Computed values

Q: What does WC give for Na2In3Sn2Pb (space group Pmmm)?
A: The total DOS at the Fermi energy is 0.510 states/eV per atom.

Task: estimate the PBEsol result for PbIn9 (space group C2).
Answer: total DOS at the Fermi energy 0.432 states/eV per atom

Q: What does PBE give for HfTa (space group Cmmm)?
A: The total DOS at the Fermi energy is 1.739 states/eV per atom and the ⟨vF⟩ is 3.976 10⁵ m/s.

Q: What does r2SCAN+rVV10 give for Pt4SiGe3 (space group R3)?
A: The total DOS at the Fermi energy is 0.210 states/eV per atom.

Task: estimate the LDA result for 4H-Cu (+1.5% uniaxial strain along [11-20]).
Answer: total DOS at the Fermi energy 0.306 states/eV per atom, ⟨vF⟩ 9.804 10⁵ m/s, strain-induced change in total energy 0.951 meV/atom and longitudinal stress in uniaxial tension (+) or compression (−) 2.137 GPa

Task: estimate the PBE result for WGeSi (space group I4mm).
Answer: total DOS at the Fermi energy 0.143 states/eV per atom

Q: What does PBE give for Pd (space group Fm-3m)?
A: The total DOS at the Fermi energy is 2.613 states/eV per atom, the ⟨vF⟩ is 2.471 10⁵ m/s, the arithmetic mean of the Voigt and Reuss shear moduli is 43.16 GPa, the E_Hill is 119.3 GPa, the elastic stiffness c11 is 201.0 GPa and the elastic stiffness c12 is 152.2 GPa.
Experiment gives it a shear modulus of 44.1 GPa (polycrystal, 293 K), a Young's modulus of 123 GPa (fcc), a C11 of 227.1 GPa (single crystal, 300 K) and a C12 of 176 GPa (fcc, 298 K).

Q: What does LDA give for Ti2SiGe (space group Pmmm) (remark: doubtful)?
A: The total DOS at the Fermi energy is 0.514 states/eV per atom.

Q: What does PBEsol give for Ni (space group P6_3/mmc) (no spin)?
A: The total DOS at the Fermi energy is 3.789 states/eV per atom, the ⟨vF⟩ is 1.255 10⁵ m/s and the total energy relative to the FM-initialised calculation is 61.98 meV per Ni atom.

Q: What does optB88-vdW give for Mn2AsBr (space group P3m1)?
A: The total DOS at the Fermi energy is 0.349 states/eV per atom, the ⟨vF⟩ is 1.276 10⁵ m/s and the highest spin magnetic moment among all atomic sites is 3.666 Bohr magnetons.

Q: What does PBE give for gamma-TiCu (space group P4/nmm) (+1% biaxial strain in the (100) plane, other dimensions held)?
A: The total DOS at the Fermi energy is 0.635 states/eV per atom and the ⟨vF⟩ is 3.839 10⁵ m/s.

Task: estimate the r2SCAN result for BaSnO2S (space group P4/mmm) (at 5 GPa).
Answer: total DOS at the Fermi energy 0.037 states/eV per atom

Q: What does PBE give for Hf3NbC4 (space group Pm-3m)?
A: The total DOS at the Fermi energy is 0.208 states/eV per atom, the arithmetic mean of the Voigt and Reuss shear moduli is 194.2 GPa, the E_Hill is 463.5 GPa, the elastic stiffness c11 is 541.3 GPa, the elastic stiffness c12 is 106.8 GPa and the elastic stiffness c44 is 180.3 GPa.

Task: estimate the WC result for NiSi2 (space group Fm-3m).
Answer: total DOS at the Fermi energy 0.294 states/eV per atom and ⟨vF⟩ 6.690 10⁵ m/s

Task: estimate the LDA result for Ba2TiNbTe6 (space group P-3m1) (remark: doubtful).
Answer: total DOS at the Fermi energy 0.447 states/eV per atom

Task: estimate the LDA result for BiInSb2Te6 (space group R3m) (at 1 GPa).
Answer: total DOS at the Fermi energy 0.032 states/eV per atom

Task: estimate the r2SCAN+D3(BJ) result for CaGa5 (space group F-43m) (at 2 GPa).
Answer: total DOS at the Fermi energy 0.565 states/eV per atom

Q: What does PBE give for BaSrTa2O6 (space group P4/mmm) (remark: doubtful: the k-mesh, or the interpolation on it, may be too coarse)?
A: The total DOS at the Fermi energy is 0.248 states/eV per atom.

Task: estimate the PBE+D3 result for BePbAs2 (space group R3m).
Answer: total DOS at the Fermi energy 0.110 states/eV per atom

Q: What does PBEsol give for Sn3Ge5 (space group P-43m) (on the lattice of Sn3Si5)?
A: The total DOS at the Fermi energy is 0.034 states/eV per atom.

Q: What does PBE give for Mn3Cu3AsP2 (space group P-62m) (remark: not the ground state)?
A: The total DOS at the Fermi energy is 0.639 states/eV per atom, the spin polarization P close to the Fermi level is -16.88 % and the highest spin magnetic moment among all atomic sites is 2.987 Bohr magnetons.

Task: estimate the PBE result for Zr4Al2CO (space group P-3m1).
Answer: total DOS at the Fermi energy 0.465 states/eV per atom

Q: What does LAK give for IrPd3 (space group P-6m2) (on the lattice of IrRh3)?
A: The total DOS at the Fermi energy is 1.547 states/eV per atom.

Q: What does PBE give for Ni2GeSi (space group Pmc2_1) (-3.6% uniaxial strain along [100])?
A: The total DOS at the Fermi energy is 0.310 states/eV per atom.